[LAK on r2SCAN geometries] low-density amorphous InGaZnO4 (4.75 g/cm³), O atom (of those within 4 Å) whose 1s level changes most at an O vacancy holding two H (charge 0) (remark: such values missed their lab check; a learned potential made the glass; some sites include a lasting rearrangement of the glass): mean magnitude of the ¹⁷O quadrupolar coupling constant C_Q over 10 sites = 3.93 MHz, 10-site minimum of the magnitude of C_Q = eQV_zz/h for O-17 = 2.18 MHz, largest absolute ¹⁷O NQCC (C_Q) of 10 oxygen sites = 4.98 MHz, 1σ spread in the magnitude of C_Q(¹⁷O) across 10 sites = 1.02 MHz
[LAK on r2SCAN geometries] amorphous In-Ga-Zn oxide (In:Ga:Zn = 3:1:2), hydroxyl's O at interstitial H (charge -1; with two electrons trapped on metals) (remark: such values missed their lab check; a learned potential made the glass; most sites may ionize in a larger cell; some sites aren't minima in HSE06; some sites include a lasting rearrangement of the glass; most sites are probably less stable than at charge +1): average absolute quadrupolar coupling constant C_Q of O-17, 3 sites bonded to 1 In, 1 Ga and 1 Zn = 5.32 MHz, ¹⁷O C_Q magnitude (mean of the 3 sites with 1 In and 2 Zn neighbors) = 5.59 MHz
[DFT-r2SCAN] amorphous InGaO_x (In/Ga = 3/1), O atom (of those within 4 Å) whose 1s level changes most at an O vacancy holding one H (charge -1; with two electrons trapped on metals) (remark: such values missed their lab check; a learned potential made the glass; most sites may ionize in a larger cell; some sites aren't minima in HSE06; some sites include a lasting rearrangement of the glass; most sites are probably less stable than at charge +1): mean magnitude of the ¹⁷O quadrupolar coupling constant C_Q over 18 sites = 3.76 MHz, 18-site minimum of the magnitude of C_Q = eQV_zz/h for O-17 = 1.62 MHz, largest absolute ¹⁷O NQCC (C_Q) of 18 oxygen sites = 6.15 MHz, 1σ spread in the magnitude of C_Q(¹⁷O) across 18 sites = 1.45 MHz, ¹⁷O C_Q magnitude (mean of the 5 sites with 2 In and 1 Ga neighbors) = 4.79 MHz, site-averaged ¹⁷O quadrupolar coupling magnitude abs(C_Q) over 7 sites bonded to 3 In = 4.14 MHz
[LAK on r2SCAN geometries] amorphous InZnO_x (In/Zn = 2/1), O atom (of those within 4 Å) whose 1s level changes most at an O vacancy (charge +2) (remark: such values missed their lab check; a learned potential made the glass; some sites aren't minima in HSE06; some sites include a lasting rearrangement of the glass): site-averaged ¹⁷O quadrupolar coupling magnitude abs(C_Q) over 4 sites bonded to 3 In = 3.78 MHz, ¹⁷O C_Q magnitude (mean of the 9 sites with 3 In and 1 Zn neighbors) = 2.28 MHz, site-averaged ¹⁷O quadrupolar coupling magnitude abs(C_Q) over 12 sites bonded to 4 In = 2.57 MHz
[LAK on r2SCAN geometries] amorphous oxide with a metal composition of In:Ga:Zn = 2:3:1, O atom (of those within 4 Å) whose 1s level changes most at an O vacancy holding two H (charge 0) (remark: such values missed their lab check; a learned potential made the glass; some sites include a lasting rearrangement of the glass): mean magnitude of the ¹⁷O quadrupolar coupling constant C_Q over 8 sites = 3.72 MHz, 8-site minimum of the magnitude of C_Q = eQV_zz/h for O-17 = 1.82 MHz, largest absolute ¹⁷O NQCC (C_Q) of 8 oxygen sites = 5.32 MHz, 1σ spread in the magnitude of C_Q(¹⁷O) across 8 sites = 1.21 MHz
[LAK on r2SCAN geometries] amorphous In-Zn oxide (In:Zn = 1:5), hydroxyl's O at interstitial H (charge +1) (remark: such values missed their lab check; a learned potential made the glass; some sites include a lasting rearrangement of the glass): mean magnitude of the ¹⁷O quadrupolar coupling constant C_Q over 27 sites = 5.11 MHz, 27-site minimum of the magnitude of C_Q = eQV_zz/h for O-17 = 2.94 MHz, largest absolute ¹⁷O NQCC (C_Q) of 27 oxygen sites = 7.59 MHz, 1σ spread in the magnitude of C_Q(¹⁷O) across 27 sites = 1.38 MHz, ¹⁷O C_Q magnitude (mean of the 6 sites with 1 In and 2 Zn neighbors) = 4.78 MHz, site-averaged ¹⁷O quadrupolar coupling magnitude abs(C_Q) over 19 sites bonded to 3 Zn = 5.24 MHz
[DFT-r2SCAN] amorphous oxide with a metal composition of In:Ga:Zn = 3:1:1, O atom (of those within 4 Å) whose 1s level changes most at an O vacancy holding one H (charge -1; with two electrons trapped on metals) (remark: such values missed their lab check; a learned potential made the glass; most sites may ionize in a larger cell; some sites aren't minima in HSE06; some sites include a lasting rearrangement of the glass; most sites are probably less stable than at charge +1): site-averaged ¹⁷O quadrupolar coupling magnitude abs(C_Q) over 4 sites bonded to 3 In = 4.35 MHz, ¹⁷O C_Q magnitude (mean of the 3 sites with 3 In and 1 Ga neighbors) = 2.33 MHz, ¹⁷O C_Q magnitude (mean of the 5 sites with 3 In and 1 Zn neighbors) = 2.58 MHz, site-averaged ¹⁷O quadrupolar coupling magnitude abs(C_Q) over 3 sites bonded to 4 In = 2.29 MHz
[HSE06 on r2SCAN geometries] amorphous InGaO_x (In/Ga = 1/1), O atom (of those within 4 Å) whose 1s level changes most at an O vacancy holding one H (charge +1) (remark: such values missed their lab check; a learned potential made the glass; some sites aren't minima in HSE06; some sites include a lasting rearrangement of the glass): mean magnitude of the ¹⁷O quadrupolar coupling constant C_Q over 24 sites = 4.19 MHz, 24-site minimum of the magnitude of C_Q = eQV_zz/h for O-17 = 1.06 MHz, largest absolute ¹⁷O NQCC (C_Q) of 24 oxygen sites = 6.94 MHz, 1σ spread in the magnitude of C_Q(¹⁷O) across 24 sites = 1.71 MHz, site-averaged ¹⁷O quadrupolar coupling magnitude abs(C_Q) over 4 sites bonded to 3 Ga = 5.64 MHz, ¹⁷O C_Q magnitude (mean of the 5 sites with 2 In and 1 Ga neighbors) = 6.01 MHz
[DFT-r2SCAN] amorphous In-Ga oxide (In:Ga = 2:1), O atom (of those within 4 Å) whose 1s level changes most at an O vacancy (charge 0) (remark: such values missed their lab check; a learned potential made the glass; some sites may ionize in a larger cell; some sites aren't minima in HSE06; some sites include a lasting rearrangement of the glass): ¹⁷O C_Q magnitude (mean of the 8 sites with 3 In and 1 Ga neighbors) = 2.70 MHz, site-averaged ¹⁷O quadrupolar coupling magnitude abs(C_Q) over 3 sites bonded to 4 In = 3.21 MHz, ¹⁷O C_Q magnitude (mean of the 5 sites with 1 In and 2 Ga neighbors) = 4.25 MHz
[DFT-r2SCAN] amorphous oxide with a metal composition of In:Ga:Zn = 1:1:2, O atom (of those within 4 Å) whose 1s level changes most at an O vacancy holding one H (charge -1; with two electrons trapped on metals) (remark: such values missed their lab check; a learned potential made the glass; most sites may ionize in a larger cell; some sites include a lasting rearrangement of the glass; most sites are probably less stable than at charge +1): average absolute quadrupolar coupling constant C_Q of O-17, 3 sites bonded to 1 In, 1 Ga and 2 Zn = 2.49 MHz, ¹⁷O C_Q magnitude (mean of the 3 sites with 1 In and 3 Zn neighbors) = 2.24 MHz, site-averaged ¹⁷O quadrupolar coupling magnitude abs(C_Q) over 4 sites bonded to 3 Zn = 4.68 MHz
[HSE06 on r2SCAN geometries] amorphous InZnO_x (In/Zn = 5/1), O atom (of those within 4 Å) whose 1s level changes most at an O vacancy (charge +2) (remark: such values missed their lab check; a learned potential made the glass; some sites aren't minima in HSE06; some sites include a lasting rearrangement of the glass): ¹⁷O C_Q magnitude (mean of the 8 sites with 3 In and 1 Zn neighbors) = 2.68 MHz, site-averaged ¹⁷O quadrupolar coupling magnitude abs(C_Q) over 13 sites bonded to 4 In = 2.75 MHz
[HSE06 on r2SCAN geometries] amorphous InZnO_x (In/Zn = 1/3), hydroxyl's O at interstitial H (charge +1) (remark: such values missed their lab check; a learned potential made the glass; some sites include a lasting rearrangement of the glass): mean magnitude of the ¹⁷O quadrupolar coupling constant C_Q over 31 sites = 4.70 MHz, 31-site minimum of the magnitude of C_Q = eQV_zz/h for O-17 = 2.17 MHz, largest absolute ¹⁷O NQCC (C_Q) of 31 oxygen sites = 6.65 MHz, 1σ spread in the magnitude of C_Q(¹⁷O) across 31 sites = 1.13 MHz, ¹⁷O C_Q magnitude (mean of the 6 sites with 2 In and 1 Zn neighbors) = 4.13 MHz, ¹⁷O C_Q magnitude (mean of the 4 sites with 1 In and 1 Zn neighbors) = 4.68 MHz